Calculated properties

We ran r2SCAN+rVV10 on the reaction SiH3Cl(g) → SiH3* + Cl* (dissociative adsorption) at two bonded surface atoms (bare Si and bare Si) on otherwise hydrogen-terminated Si(110) surface (1.25 nm² surface cell) and found that its ZPE contribution to the surface reaction barrier E_a, referenced to the adsorbed reactant is -0.01 eV, its ZPE correction to the transition state energy, referenced to the separated reactants is 0.02 eV, its ZPE contribution to the adsorption energy of the precursor state before reaction is 0.03 eV and its ΔZPE of reaction (separated reactants → product) is 0.04 eV.